SevenNet-l3i5 (machine-learned potential) predicts that the neutral C interstitial (C$_{\mathrm{i}}$) in BaCaMgZn (F$\bar{4}$3m, No. 216) (32-site supercell, all Δμ = 0 relative to the elemental phases) has an E$_f$ of 1.11 eV.
LDA gives the neutral B interstitial (B$_{\mathrm{i}}$) in LiBa$_3$Ta$_2$O$_9$ (P$\bar{3}$m1, No. 164) (30-site supercell, all Δμ = 0 relative to the elemental phases) (remark: doubtful: it includes the strain energy of another functional's geometry) an E$_f$ of -4.18 eV.
HSE06 gives a neutral Sb vacancy (VSb) (site 2 of 5) in InGa$_7$As$_3$Sb$_5$ (Pm, No. 6) (32-site supercell, all Δμ = 0 relative to the elemental phases) (remark: doubtful: it includes the strain energy of another functional's geometry) an E$_f$ of 2.64 eV.
SevenNet-0+D3(BJ) (machine-learned potential) gives a neutral Hf vacancy (VHf) in HfZrZn$_2$ (P4/mmm, No. 123) (32-site supercell, all Δμ = 0 relative to the elemental phases) an E$_f$ of 2.21 eV.
PBEsol gives a neutral vanadium vacancy (Vac$_{\mathrm{V}}$) in TaVB$_3$ (Cmcm, No. 63) (50-site supercell, all Δμ = 0 relative to the elemental phases) an E$_f$ of 3.84 eV.
LDA predicts that a neutral S vacancy (VS) (site 1 of 2) in Zn$_4$S$_3$Te (P$\bar{4}$m2, No. 115) (32-site supercell, all Δμ = 0 relative to the elemental phases) (remark: doubtful: it includes the strain energy of another functional's geometry) has an E$_f$ of 4.16 eV.
r²SCAN gives a neutral Al vacancy (VAl) in InGa$_2$AlAs$_4$ (Pm, No. 6) (32-site supercell, all Δμ = 0 relative to the elemental phases) an E$_f$ of 3.96 eV.
optB88-vdW predicts that a neutral O vacancy (Vac$_{\mathrm{O}}$) (next to 3 Ca and 3 V) in Ca$_2$VO$_3$ (C2/m, No. 12) (48-site supercell, all Δμ = 0 relative to the elemental phases) (remark: doubtful: it includes the strain energy of another functional's geometry) has an E$_f$ of 6.41 eV.